{"formula": "Ag7Al", "sg": "P4/mmm", "case": "neutral Ag vacancy (site 3 of 4), 32-atom cell", "xc": "LDA (VWN)", "remark": "doubtful", "density of electronic states g(E) within roughly 0.4 eV on either side of the Fermi level [states/eV per atom]": 0.312}
{"formula": "Ti5Nb5Si6", "sg": "Cm, no. 8", "case": "neutral niobium monovacancy (V_Nb) (next to 6 Nb, 5 Si and 4 Ti), 48-atom supercell", "xc": "r2SCAN", "density of electronic states g(E) within roughly 0.4 eV on either side of the Fermi level [states/eV per atom]": 0.689}
{"formula": "Sn2Si5C4Ge3", "sg": "P1, no. 1", "case": "neutral carbon monovacancy (V_C) (site 4 of 4), 28-atom supercell", "xc": "PBEsol", "density of electronic states g(E) within roughly 0.4 eV on either side of the Fermi level [states/eV per atom]": 0.236}
{"formula": "Ta2MoN3", "sg": "P-62m, no. 189", "case": "neutral tantalum-on-molybdenum antisite defect (Ta_Mo), 36-atom supercell", "xc": "PBEsol", "remark": "doubtful: the cell isn't fully relaxed", "density of electronic states g(E) within roughly 0.4 eV on either side of the Fermi level [states/eV per atom]": 0.433}
{"formula": "TiTa5W6", "sg": "C2/m, no. 12", "case": "neutral interstitial oxygen atom (O_i), 24-atom supercell", "xc": "r2SCAN", "density of electronic states g(E) within roughly 0.4 eV on either side of the Fermi level [states/eV per atom]": 0.639}
{"formula": "A15 Ta3Sn", "case": "ruthenium replacing tin (Ru_Sn), 1 out of 8", "xc": "r2SCAN", "density of electronic states g(E) within roughly 0.4 eV on either side of the Fermi level [states/eV per atom]": 0.879}
{"formula": "Nb5Si3", "sg": "Fmmm", "case": "Y substituting for Nb (site 3 of 3), 1 in 20", "xc": "LDA", "density of electronic states g(E) within roughly 0.4 eV on either side of the Fermi level [states/eV per atom]": 0.417}
{"formula": "HfZr2MoC4", "sg": "P-1, no. 2", "case": "germanium replacing carbon (Ge_C) (next to 2 Hf, 1 Mo and 3 Zr), 1 out of 16", "xc": "HSE12s", "density of electronic states g(E) within roughly 0.4 eV on either side of the Fermi level [states/eV per atom]": 0.269}